{"compound": "Nb2WGe2", "space_group": "P4/mbm, #127", "method": "r²SCAN+SOC", "density of states within about 0.2 eV of the Fermi level [states/eV per atom]": 0.562}
{"compound": "C12H16CdN2S8", "space_group": "C2/m, #12", "system": "biaxially strained by +0.8% in the (010) plane", "method": "r²SCAN+rVV10", "volume [Å³ per atom]": 13.6}
{"compound": "Hf4CoNi3Ge4", "space_group": "I-42m, #121", "system": "biaxially strained by -2% in the (001) plane", "method": "DFT-PBEsol", "volume [Å³ per atom]": 14.7}
{"compound": "Ga3AlPAs3", "space_group": "P3m1, #156", "system": "+2% equibiaxial strain in (10-10), other strain components zero", "method": "SCAN+rVV10", "hole mass (harmonic mean over directions) [m_e]": 0.150}
{"compound": "C16H8F2N2Se2", "space_group": "P2_1/c, #14", "method": "rVV10", "density of states within about 0.4 eV of the Fermi level [states/eV per atom]": 0.089}
{"compound": "cadmium selenide", "space_group": "P6_3/mmc, #194", "system": "relaxed from C2/m", "method": "rSCAN", "remark": "doubtful: it includes the strain energy of another functional's geometry", "energy of formation [eV per atom]": -0.65, "experiment": "CdSe (wurtzite, P63mc): formation enthalpy = -34.6 kcal/mol (298 K)"}
{"compound": "PmPo", "space_group": "Fm-3m, #225", "method": "DFT-PBEsol", "density of states within about 0.2 eV of the Fermi level [states/eV per atom]": 0.610, "mean Fermi velocity [10⁵ m/s]": 7.724}
{"compound": "TaCo3B2", "space_group": "P6/mmm, #191", "method": "HSE12s", "lowest optical phonon at the zone centre (negative if imaginary) [cm⁻¹]": 100.1}
{"compound": "Hf4FeGa", "space_group": "P4/mcc, #124", "method": "DFT-PBEsol", "volume [Å³ per atom]": 18.5}
{"compound": "CaLuSeS", "space_group": "P4mm, #99", "method": "DFT (r2SCAN)", "energy of formation [eV per atom]": -2.12}
{"compound": "L21 MnCo2Ge", "system": "+2% equibiaxial strain in (111), other strain components zero", "method": "TM", "net moment [μB per atom]": 1.25, "experiment": "unstrained MnCo2Ge (Fm-3m): saturation moment per atom = 1.33 μB (bulk)"}
{"compound": "Ti6AlSnC2", "space_group": "Fm-3m", "method": "PBEsol+DMFT", "largest lasting moment of a d shell in the paramagnet [μB]": 0.154, "largest instantaneous moment of a d shell [μB]": 1.614, "mass enhancement of the quasiparticles": 1.214}